Computed values

DFT-r2SCAN predicts that AlY2Si (Amm2) has a cell volume per atom of 23.5 Å^3/atom.

DFT-r2SCAN gives RbPdNp2S4 (Cmcm) a Bader partial charge averaged over Rb sites of 0.81 e, a Bader partial charge averaged over Pd sites of -0.01 e, a Bader partial charge averaged over Np sites of 1.89 e and a Bader partial charge averaged over S sites of -1.14 e.

DFT-r2SCAN predicts that AlZnAg2 (P4/mmm) has a bulk resistivity times mean free path along the axis where the product is largest of 11.6 ×10⁻¹⁶ Ω m².

DFT-r2SCAN gives Ir2RhNiCo4 (P4/mmm) a rigidity modulus of 104 GPa, a Young's modulus E of 272 GPa, a Poisson's coefficient ν of 0.30, a D_calc of 13.1 g/cc, a bulk modulus (K) of 232 GPa and a universal anisotropy of 1.0.

r2SCAN+U predicts that AuNiF6 (R-3) has a rigidity modulus of 26.0 GPa, a Young's modulus E of 64.0 GPa, a Poisson's coefficient ν of 0.23, a D_calc of 6.12 g/cc, a bulk modulus (K) of 36.7 GPa and a universal anisotropy of 3.0.

r2SCAN+rVV10 gives Sc4SnSbTe2 (P2/m) an electric field gradient (EFG) Vzz at antimony nuclei of 0.44 ×10²¹ V/m², an asymmetry parameter η of the Sb EFG tensor of 0.21, a Sb NQCC (absolute value) of 5.83 MHz and a max. NQR freq. (Sb) of 1.73 MHz.

DFT-r2SCAN gives CoGeON (P4/mmm) a maximum spin moment within an atomic sphere of 2.29 μ_B.

DFT-r2SCAN gives CuRh2Mg6 (P-3m1) an electric field gradient (EFG) Vzz at rhodium nuclei of -1.41 ×10²¹ V/m², an asymmetry parameter η of the Rh EFG tensor of 0.00, an electric field gradient (EFG) Vzz at copper nuclei of 0.86 ×10²¹ V/m², an asymmetry parameter η of the Cu EFG tensor of 0.00, a Cu NQCC (absolute value) of 4.57 MHz and a max. NQR freq. (Cu) of 2.28 MHz.

DFT-r2SCAN gives ZrSe (P63/mmc) a Zr 4d PDOS at EF (states/eV/Zr atom) of 0.64 and a Se 4p PDOS at EF (states/eV/Se atom) of 0.039.

DFT-r2SCAN predicts that AlTaHfC (P-6m2) has a calculated band gap with SOC of 0.00 eV.

r2SCAN+rVV10 predicts that BaSb2F8 (C2/m) has a b-axis hole effective mass of 1.5 m₀, a hole effective mass at 7° from the c axis of 3.1 m₀ and an effective mass of holes at 7° to the bc-plane normal of 22 m₀.

r2SCAN+rVV10 shifted to the HSE06 gap predicts that C2H2CaO4 (P43212) has a no(589 nm) of 1.61 and a refractive index for 589 nm light polarised parallel to the c-axis of 1.55.

DFT-r2SCAN gives RuV6Si (Pm-3) a Bader partial charge averaged over V sites of 0.58 e, a Bader partial charge averaged over Ru sites of -2.02 e and a Bader partial charge averaged over Si sites of -1.45 e.

DFT-HSE06 predicts that Tl2Hg2Se (R-3m) has a calculated band gap with SOC of 0.00 eV.

r2SCAN+rVV10 predicts that PaLa3Rb3Se8 (R-3m) has a bulk elastic modulus of 31 GPa.

DFT-r2SCAN gives Zn4Mg (Cmcm) a DOS(EF) of 0.24 per eV per atom.

DFT-HSE06 predicts that MgFeO4B (Pnma) has a calculated lowest direct bandgap of 3.49 eV.

DFT-r2SCAN gives Tl2Ge2O7 (Fd-3m) a formation energy relative to the convex hull of 0.0 meV/atom, a cohesive energy per atom of 4.24 eV per atom, a D_calc of 9.07 g/cc and a heat of formation with spin-orbit effects included of -1.332 eV per atom.

DFT-r2SCAN gives Ba3CrSb2O9 (P-3m1) a T_Curie of 172 K, a mean-field transition temperature TMF of 238 K, a Weiss temperature of 238 K and a bandwidth of the spin-wave dispersion of 51 meV.

DFT-r2SCAN gives BaRh2P4O14 (P-1) a stiffness matrix element C11 of 202 GPa, a stiffness matrix element C12 of 34.1 GPa, a stiffness matrix element C13 of 1.5 GPa, a stiffness matrix element C22 of 202 GPa, a stiffness matrix element C23 of 3.6 GPa and a stiffness matrix element C33 of 131 GPa.

r2SCAN+rVV10 predicts that AlYSr2Te5 (Cmc21) has a bulk/shear modulus ratio of 1.82, a speed of sound (longitudinal) of 3.44 km s⁻¹, a speed of sound (transverse waves) of 1.94 km s⁻¹, a mean sound velocity vm of 2.16 km s⁻¹, a Debye temperature TD of 200 K and a κph,min of 0.40 W/mK.

r2SCAN+U gives TiCoBi2O6 (R3) a shortest Ti–O distance of 1.89 angstrom, a shortest Co–O distance of 2.04 angstrom and a shortest Bi–O distance of 2.24 angstrom.

DFT-r2SCAN gives FeCo2Rh9 (P4/mmm) (remark: metallic, and in good metals electrons carry most of the heat) a bulk/shear modulus ratio of 2.09, a speed of sound (longitudinal) of 5.98 km s⁻¹, a speed of sound (transverse waves) of 3.23 km s⁻¹, a mean sound velocity vm of 3.60 km s⁻¹, a Debye temperature TD of 452 K and a κph,min of 1.2 W/mK.

DFT-r2SCAN gives SnFeCu6S8 (F-43m) a net magnetization of 0.13 Bohr magnetons per atom.

r2SCAN+rVV10 gives In2HgPbI4 (C2/m) a ΔHf of -0.51 eV per atom.

DFT-r2SCAN predicts that RhLa2B10 (Pbam) has a cell volume per atom of 10.8 Å^3/atom.

DFT-r2SCAN gives SrPt4Bi (F-43m) a cell volume per atom of 19.4 Å^3/atom.

DFT-HSE06 gives EuBaCl2F2 (P4mm) a calculated energy band gap of 3.18 eV.

DFT-HSE06 gives V3Cr2Li5O10 (P-1) a calculated lowest direct bandgap of 2.80 eV.

r2SCAN+rVV10 gives Sn3Y8Te4S (R-3m) a DOS(EF) of 0.27 per eV per atom.

DFT-r2SCAN predicts that NiCoLa (P-6m2) has a bulk resistivity times mean free path along the axis where the product is largest of 125 ×10⁻¹⁶ Ω m².

r2SCAN+rVV10 gives Be2PbTl2F8 (R-3m) an in-plane electron effective mass m*ab of 0.79 m₀ and an electron effective mass me* along the c direction of 6.6 m₀.